First-principles data

crystal; space group; system; method; remark; result
FeTe2; #205; -; r²SCAN; the magnetic order is undecided; "max. atomic moment 3.20 Bohr magnetons; magnetic polarization J 0.00 T; magnitude of the spin polarization at the Fermi level 0.00 %"
Ag3PTe4; Pmn21; -; HSE; -; cell volume per atom 30.7 Å³ per atom
PtGa; P4/mmm; (212) surface; r²SCAN; perhaps lowered by a distortion; surface energy 0.55 J/m²
LaYO4; #11; -; r²SCAN; -; cell volume per atom 14.0 Å³ per atom